Computed values

rocksalt NdSb(100) was studied in r2SCAN+rVV10, where its surface energy γ equals 0.72 J/m^2.

MgZrBi [P4/nmm] was studied in r2SCAN+rVV10, where its magnetic moment per atom equals 0.00 Bohr magnetons per atom.

Within r2SCAN, TiMnCo2Sb2 (titanium manganese cobalt antimonide) [I-42d] is found to have a density of 7.67 g/cm3, a ΔE vs. competing phases of 50 meV per atom, a cohesive energy of the solid of 4.12 eV per atom and a density of states at the Fermi energy of 0.47 per eV per atom.

YSc(BO3)2 [R-3] was studied in HSE06, where its calculated band gap equals 6.61 eV.